First-principles data

an unsupported (100) slab of rutile SnO2 (space group P42/mnm) containing 6 cation layers ((2×1) surface cell of 30 Å², 3 HF adsorbed per side) was studied in r2SCAN+rVV10 (remark: the same calculation in HSE06 missed its lab check; some molecules are loosely bound and turn easily; sensitive to the arrangement of H; the k-mesh can miss a band edge), where its ionisation potential from the bulk valence band maximum averaged over the two faces equals 8.78 eV.